First-principles data

compound & symmetry & case & functional & result \\
\hline
rhombohedral Hf₃Zr₂B₄N & R3m & - & vdW-DF & N(E) within ~0.2 eV of EF 0.362 states/eV per atom \\
tetragonal SnIn₂SiO₆ & I4/m & - & DFT (PBE) & N(E) within ~0.2 eV of EF 0.290 states/eV per atom \\
hexagonal TaSnS₄ & P-6m2 & - & r²SCAN+rVV10 & N(E) within ~0.2 eV of EF 0.472 states/eV per atom \\
RuMoN2 & R-3m & at 6 GPa & DFT-LDA & N(E) within ~0.2 eV of EF 0.659 states/eV per atom; average vF 4.832 10⁵ m/s \\